| Crystal | Symmetry | Case | Functional | Result |
|---|---|---|---|---|
| HfAu2 | P6/mmm | on the lattice of HfCu2 | r2SCAN | average nearest-neighbor distance 2.569 Å; avg. NN distance at the Au site (3 neighbors) 2.439 Å |
| Ga₂InB₂As₅ | R3m, #160 | - | r2SCAN | cell volume per atom 20.1 Å3/atom |
| Os₂Mn₂YLaP₄ | C222, #21 | - | vdW-DF3-opt2 | near-Fermi-level density of states (DOS, window half-width ≈ 0.2 eV) 0.585 states/eV per atom |
| Ga₂Se₂Te | I4₁md, #109 | -4.5% biaxial strain in the (110) plane | PET-MAD-S 1.6 (machine-learned potential) | energy difference ΔE with respect to the unstrained lattice 19.32 meV/atom; mean biaxial stress (tension positive) -2.582 GPa |